DFT results

- Si, Pt substitutional adjacent to an Al substitutional, net magnetization 1 μB (q = 0), 0 μB (q = -1): HSE06 hybrid DFT (remark: the spin is unsure; such barriers missed their lab check, and real ones can be far lower) Marcus-theory energy barrier to electron capture, initial charge 0 0.19 eV, Marcus barrier for valence-band hole capture by the -1 charge state 0.33 eV